| formula | case | method | remark | result |
|---|---|---|---|---|
| elementary step IrO(acac)* → O* + Ir(acac)* over Ir(111) | acac: acetylacetonate | harmonic transition-state theory on rev-vdW-DF2 | this method missed its lab check on barriers | log₁₀ of the forward rate constant kf (s⁻¹) at 200 °C 7.0; log₁₀ of the forward rate constant kf (s⁻¹) at 300 °C 8.1; log₁₀ of the forward rate constant kf (s⁻¹) at 400 °C 8.8; log10(k_rev/s⁻¹) at 300 °C, per site at unit coverages 8.2 |
| amorphous In-Ga-Zn oxide (In:Ga:Zn = 2:2:1) | O atom (bonded to 3 In and 1 Zn; 2.92 Å from the defect) at interstitial H (charge -1; as H on metal; nearest metals Ga at 1.8 Å, In at 1.9 Å, Ga at 2.8 Å, In at 3.1 Å and In at 3.3 Å) | r2SCAN meta-GGA | such values missed their lab check; a learned potential made the glass; usually not the lowest form at this charge; the sign means little, as η is near 1 | C_Q (e²qQ/h) of ¹⁷O -2.73 MHz; asymmetry parameter η of the electric field gradient tensor 0.94 |
| Sc in place of Al at the 180° domain wall on (21-30) in wurtzite AlN | an IDB* with a kink every 2½ cells, whose step moves those kinks, at -2% biaxial strain across the polar axis, charge 0, one defect per 81 Å² of wall | LDA on r2SCAN+rVV10 geometries | not checked against measurements | energy barrier for the DW to step through the point defect, easy direction of motion 1.035 eV; Ea for the wall step through the defect, harder direction 1.049 eV; overall activation energy for the domain wall to cross the defect, easier direction 1.302 eV; highest overall energy barrier for domain-wall motion past the defect in the harder direction 1.318 eV; intrinsic domain-wall motion barrier (no defect) for the same wall area 1.209 eV |
| α-cristobalite SiO₂(101) surface with 4.9 single silanol groups per nm² | band of the C-O stretch of CO bonded to Mo (the lower in wavenumber of 2 such; 4 modes per cell) at the reacting site after the step Mo(CO)6 → Mo(CO)5* + CO, cell area 1.6 nm² | r2SCAN+rVV10 | such values missed their lab check in r2SCAN+rVV10; the product may have lower forms | ω_harm (lowest mode of the band) 1972 cm^-1; maximum harmonic wavenumber among the band's modes 2053 cm^-1; harmonic frequency ω seen with the IR field perpendicular to the surface plane 2006 cm^-1; infrared absorption wavenumber (harmonic approx., in-plane field) 1994 cm^-1 |
| dangling bond on a Ge atom bound to three Si atoms in the vicinity of the unstrained Si₀.₇₅Ge₀.₂₅(001)–SiO₂ interface | 0.5 Å into the Si0.75Ge0.25 from interface 2, total charge 0, reaction: Ge• + H2 → Ge-H + H | RPBE | one path at one site in one model; the same calculation in HSE06 missed its lab check | relative energy of the initial state (zero: separated neutral dangling bond and H₂ gas molecule) 0.11 eV; reaction energy referenced to isolated reactants, with the products fully separated 1.63 eV |
| loss of O⁻ from BrO₂ on gas-phase electron attachment to leave neutral BrO | - | r2SCAN-D4//ωB97X-D3(BJ) | not checked against measurements | 0 K thermochemical threshold energy 0.87 eV |
| the reaction HI* → H* + I* on Si-terminated tetragonal MoSi2(112) precovered with 14.5 O per nm² | 1.24 nm² cell | optB88-vdW//rev-vdW-DF2 | the same calculation in rev-vdW-DF2 missed its lab check on clean surfaces' barriers; the layer has a lower arrangement that the search missed; the surface itself rearranges; may include a further rebuilding of the surface; any barrier to entering the layer is left out | transition-state energy relative to the gas-phase reactant -0.66 eV |
| solid Hf(C7H13N2)2(NMe2)2 (C7H13N2 has SMILES CN=C(C)C=C(C)[N-]C) | molecular crystal, space group P21/c, 4 formula units per primitive cell, hypothetical packing copied from the Zr analogue | PBE0-D4//rev-vdW-DF2 | the same calculation in rev-vdW-DF2 missed its lab check on differences between like compounds | magnitude of the static lattice energy (vibrations neglected) 110.4 kJ/mol; sublimation enthalpy at 298 K from the static energy with a −2RT correction 105.4 kJ/mol; D4 dispersion contribution to the static sublimation energy 132.5 kJ/mol |